| formula | case | theory | remark | O K-edge absorption cross section at the 1st of 4 peaks [Mb] | peak absorption cross section at the oxygen K edge (2nd peak out of 4) [Mb] | photoabsorption cross-section σ at the 3rd of 4 O K-edge peaks [Mb] | O K-edge absorption cross section at the 4th of 4 peaks [Mb] |
|---|---|---|---|---|---|---|---|
| amorphous oxide with a metal composition of In:Ga:Zn = 2:1:2 | O atom (neighbours Zn at 1.99 Å (which has 4 O), In at 2.06 Å (5 O), In at 2.14 Å (6 O)), pristine structure from quench run 4, 1 eV line broadening, absolute energy scale set by the measured peak of ZnO | LAK with a full core hole on r2SCAN geometries | not checked against measurements; a learned potential made the glass | 0.87 | 0.76 | 0.61 | 0.46 |